DFT results

Calculations on Tl3InTe2 (Cm) with r2SCAN (remark: doubtful: it includes the strain energy of another functional's geometry) yield an energy of mixing from In2Te and Tl2Te in the P63/mmc structure of 2.783 meV/atom.